| Crystal | Symmetry | System | Theory | Result |
|---|---|---|---|---|
| Hg2AlGa3Se4 | Cm | - | DFT-PBEsol | mean distance from Ga to its 4 nearest neighbours 2.461 Å; mean distance from Al to its 4 nearest neighbours 2.445 Å |
| TaWCo₉Cu | R3m, No. 160 | zirconium at the tantalum position, on 1 of 4 sublattice sites | DFT (r2SCAN) | substitution energy 0.2 eV |